| Compound | Case | Functional | Remark | Result |
|---|---|---|---|---|
| a-Ta₂O₅ (4.7 OH/nm²) | reaction O-H* + MoCl5 → O-MoCl4* + HCl, 1.27 nm² cell, gas at 10 Pa | transition-state theory on r2SCAN+rVV10 | this method missed its lab check on sticking probabilities; a higher saddle may lie on the way; includes a surface proton's move; one patch of a glass that a learned potential made; other bonds change too; the slab has a lower form; with estimated vibrations | lg(r_net / s⁻¹) per site, competing pathways excluded, T = 150 °C 4.2; lg(r_net / s⁻¹) per site, competing pathways excluded, T = 250 °C 4.1; lg(r_net / s⁻¹) per site, competing pathways excluded, T = 350 °C 4.1; lg(r_net / s⁻¹) per site, competing pathways excluded, T = 450 °C 4.1 |
| hydroxylated m-ZrO₂(1̄11) slab carrying 4.5 bridging OH per nm² | reaction O-H* + RuCpEt(CO)2 → O-RuEt(CO)2* + CpH (RuCpEt(CO)2 = dicarbonyl(cyclopentadienyl)(ethyl)ruthenium), 1.33 nm² cell, gas at 10 Pa | transition-state theory on ωB97M-V//r2SCAN+rVV10 | r2SCAN+rVV10 missed its lab check on sticking probabilities | lg(r_net / s⁻¹) per site, competing pathways excluded, T = 150 °C -14.9; lg(r_net / s⁻¹) per site, competing pathways excluded, T = 250 °C -11.3; lg(r_net / s⁻¹) per site, competing pathways excluded, T = 350 °C -9.0; lg(r_net / s⁻¹) per site, competing pathways excluded, T = 450 °C -7.3 |
| a-HfO₂ (6.7 OH/nm²) | reaction O-[C3H9Si]* + HfCp(NMe2)3 → O-Hf(C5H5)(NMe2)2* + [C3H9Si]NMe2 (HfCp(NMe2)3 = (cyclopentadienyl)tris(dimethylamido)hafnium) at a full inhibitor layer of (dimethylamino)trimethylsilane (bound by SiMe3(NMe2) + H* → SiC3H9* + C2H7N; 2.5 per nm²), less one molecule per cell,, 1.19 nm² cell, gas at 10 Pa | transition-state theory on HSE06-D3(BJ)//r2SCAN+rVV10 | not checked against measurements; from a constrained structure, not a true saddle; one patch of a glass that a learned potential made; other bonds change too; the true top may be higher; with estimated vibrations | lg(r_net / s⁻¹) per site, competing pathways excluded, T = 150 °C -14.7; lg(r_net / s⁻¹) per site, competing pathways excluded, T = 250 °C -12.8; lg(r_net / s⁻¹) per site, competing pathways excluded, T = 350 °C -11.5 |
| clean ruthenium (0001) surface | reaction Hf(NEtMe)4 → C12H31HfN4* + H* (by C-H scission; Hf(NEtMe)4 = tetrakis(ethylmethylamido)hafnium) at a full inhibitor layer of aniline (bound by aniline → C6H6N* + ½ H2; 1.9 per nm²), 1.57 nm² cell, gas at 10 Pa | transition-state theory on rev-vdW-DF2//r2SCAN+rVV10 | not checked against measurements; assumes that the H is carried off; with estimated vibrations | lg(r_net / s⁻¹) per site, competing pathways excluded, T = 150 °C -4.0; lg(r_net / s⁻¹) per site, competing pathways excluded, T = 250 °C -4.6; lg(r_net / s⁻¹) per site, competing pathways excluded, T = 350 °C -4.9 |
| amorphous SiO2 with 4.1 OH per nm² | reaction [C7H17NO2Si]H* + HfCl4 → [C7H17NO2Si]HfCl3* + HCl at a full inhibitor layer of (3-aminopropyl)triethoxysilane (bound by APTES + H* → SiC7H18NO2* + C2H6O; 1.4 per nm²), less one molecule per cell,, 1.45 nm² cell, gas at 10 Pa | transition-state theory on optB88-vdW//r2SCAN+rVV10 | not checked against measurements; no saddle was found; one patch of a glass that a learned potential made; the products lie above the transition state; the slab has a lower form; with estimated vibrations | lg(r_net / s⁻¹) per site, competing pathways excluded, T = 150 °C -13.7; lg(r_net / s⁻¹) per site, competing pathways excluded, T = 250 °C -8.6; lg(r_net / s⁻¹) per site, competing pathways excluded, T = 350 °C -5.2 |
| amorphous Si₃N₄ with 4.3×10¹⁴ cm⁻² NH₂ and 4.3×10¹⁴ cm⁻² NH | reaction [C11H19O2]* + Ru(tmm)(CO)3 → [C11H19O2]Ru(tmm)(CO)2* + CO (Ru(tmm)(CO)3 = tricarbonyl(trimethylenemethane)ruthenium) at a full inhibitor layer of 2,2,6,6-tetramethyl-3,5-heptanedione (enol) (bound by Hthd + NH2* → C11H19O2* + NH3; 1.7 per nm²), less one molecule per cell,, 1.16 nm² cell, gas at 10 Pa | transition-state theory on optB88-vdW//r2SCAN+rVV10 | not checked against measurements; an unconfirmed saddle; its edge-sharing tetrahedra may be unusually reactive; one patch of a glass that a learned potential made; the reference layer relaxed to a lower form; the slab has a lower form; with estimated vibrations | lg(r_net / s⁻¹) per site, competing pathways excluded, T = 150 °C -15.2; lg(r_net / s⁻¹) per site, competing pathways excluded, T = 250 °C -12.3; lg(r_net / s⁻¹) per site, competing pathways excluded, T = 350 °C -10.4 |
| clean copper (111) surface | reaction HfCp(NMe2)3 → C11H22HfN3* + H* (by C-H scission; HfCp(NMe2)3 = (cyclopentadienyl)tris(dimethylamido)hafnium) at a full inhibitor layer of methanethiol (bound by MeSH → CH3S* + ½ H2; 6.1 per nm²), less one molecule per cell,, 1.48 nm² cell, gas at 10 Pa | transition-state theory on optB88-vdW//r2SCAN+rVV10 | not checked against measurements; a product has no bond to the surface, and might desorb; an unconfirmed saddle; assumes that the H is carried off; the inhibitors move aside, over an unknown barrier; with estimated vibrations | lg(r_net / s⁻¹) per site, competing pathways excluded, T = 150 °C -1.4; lg(r_net / s⁻¹) per site, competing pathways excluded, T = 250 °C -1.7; lg(r_net / s⁻¹) per site, competing pathways excluded, T = 350 °C -1.8 |
| a-Al₂O₃ (7.2 OH/nm²) | reaction [C5HF6O2]* + Mo(CO)6 → [C5HF6O2]Mo(CO)5* + CO at a full inhibitor layer of hexafluoroacetylacetone (enol) (bound by Hhfac + OH* → C5HO2F6* + H2O; 2.7 per nm²), less one molecule per cell,, 1.11 nm² cell, gas at 10 Pa | transition-state theory on optB88-vdW//r2SCAN+rVV10 | not checked against measurements; one patch of a glass that a learned potential made; the slab has a lower form; with estimated vibrations | lg(r_net / s⁻¹) per site, competing pathways excluded, T = 150 °C -14.8; lg(r_net / s⁻¹) per site, competing pathways excluded, T = 250 °C -12.0; lg(r_net / s⁻¹) per site, competing pathways excluded, T = 350 °C -10.1 |
| a-TiO₂ (4.1 OH/nm²) | reaction O-H* + Ru(PhEt)(Et-chd) → O-Ru(PhEt)(Et-chd·H)* (Ru(PhEt)(Et-chd) = (1-ethyl-1,4-cyclohexadiene)(ethylbenzene)ruthenium), 1.46 nm² cell, gas at 10 Pa | transition-state theory on r2SCAN+rVV10 | this method missed its lab check on sticking probabilities; a higher saddle may lie on the way; a lower path may exist; crowded by its periodic images; one patch of a glass that a learned potential made; the product can fall back, so it assumes a further step that takes 1 s; the saddle covers only part of the step | lg(r_net / s⁻¹) per site, competing pathways excluded, T = 150 °C -0.4; lg(r_net / s⁻¹) per site, competing pathways excluded, T = 250 °C -2.4; lg(r_net / s⁻¹) per site, competing pathways excluded, T = 350 °C -4.6; lg(r_net / s⁻¹) per site, competing pathways excluded, T = 450 °C -6.2 |
| bare TiN(100) | reaction Ru(PhEt)(Et-chd) → Ru(PhEt)* + Et-chd* (Ru(PhEt)(Et-chd) = (1-ethyl-1,4-cyclohexadiene)(ethylbenzene)ruthenium) at a full inhibitor layer of trimethoxy(propyl)silane (bound by Si(nPr)(OMe)3 → SiC5H13O2* + CH3O*; 1.7 per nm²), 1.78 nm² cell, gas at 10 Pa | transition-state theory on optB88-vdW//r2SCAN+rVV10 | not checked against measurements; from a constrained structure, not a true saddle; its electronic state is in doubt; the final products' energy is unknown; with estimated vibrations | lg(r_net / s⁻¹) per site, competing pathways excluded, T = 150 °C -42.7; lg(r_net / s⁻¹) per site, competing pathways excluded, T = 250 °C -34.8; lg(r_net / s⁻¹) per site, competing pathways excluded, T = 350 °C -29.4 |
| amorphous WO₃ slab with a surface OH density of 4.1 per nm², modeling the native oxide on tungsten | reaction O-H* + MoCl5 → O-MoCl4* + HCl at a full inhibitor layer of butylphosphonic acid (bound by BuPO3H2 + OH* → PC4H10O3* + H2O; 1.4 per nm²), less one molecule per cell,, 1.46 nm² cell, gas at 10 Pa | transition-state theory on r2SCAN+rVV10 | not checked against measurements; one patch of a glass that a learned potential made; with estimated vibrations | lg(r_net / s⁻¹) per site, competing pathways excluded, T = 250 °C 2.8; lg(r_net / s⁻¹) per site, competing pathways excluded, T = 400 °C 2.0; lg(r_net / s⁻¹) per site, competing pathways excluded, T = 550 °C 1.5 |
| clean molybdenum (110) surface | reaction MoCl5 → MoCl4* + Cl* at a full inhibitor layer of hexafluoroacetylacetone (enol) (bound by Hhfac → C5HO2F6* + ½ H2; 2.6 per nm²), less one molecule per cell,, 1.54 nm² cell, gas at 10 Pa | transition-state theory on rev-vdW-DF2//r2SCAN+rVV10 | not checked against measurements; an upper limit; other bonds change too; with estimated vibrations | lg(r_net / s⁻¹) per site, competing pathways excluded, T = 250 °C 4.1; lg(r_net / s⁻¹) per site, competing pathways excluded, T = 400 °C 4.1; lg(r_net / s⁻¹) per site, competing pathways excluded, T = 550 °C 4.0 |